Simulation summary

When gaseous SnH2F2 (name: difluorodihydridotin) is calculated with binary-encounter-Bethe (BEB) theory on G0W0 levels//ωB97X-D3(BJ) (remark: not checked against measurements), the total electron-impact ionization cross section at 15 eV is 0.200 Å², the total electron-impact ionization cross section at 20 eV is 1.48 Å², the total electron-impact ionization cross section at 30 eV is 3.58 Å², the total electron-impact ionization cross section at 50 eV is 5.53 Å², the total electron-impact ionization cross section at 70 eV is 6.20 Å² and the total electron-impact ionization cross section at 100 eV is 6.35 Å².

When gaseous ReO3Me (name: methyltrioxorhenium) is calculated with binary-encounter-Bethe (BEB) theory on G0W0 levels//ωB97X-D3(BJ) (remark: not checked against measurements), the total electron-impact ionization cross section at 15 eV is 0.746 Å², the total electron-impact ionization cross section at 20 eV is 3.21 Å², the total electron-impact ionization cross section at 30 eV is 6.95 Å², the total electron-impact ionization cross section at 50 eV is 10.5 Å², the total electron-impact ionization cross section at 70 eV is 11.6 Å² and the total electron-impact ionization cross section at 100 eV is 11.8 Å².

When gaseous GaCl(OH)2 (name: chlorodihydroxogallium) is calculated with binary-encounter-Bethe (BEB) theory on G0W0 levels//ωB97X-D3(BJ) (remark: not checked against measurements), the total electron-impact ionization cross section at 15 eV is 0.937 Å², the total electron-impact ionization cross section at 20 eV is 3.00 Å², the total electron-impact ionization cross section at 30 eV is 5.96 Å², the total electron-impact ionization cross section at 50 eV is 8.75 Å², the total electron-impact ionization cross section at 70 eV is 9.60 Å² and the total electron-impact ionization cross section at 100 eV is 9.70 Å².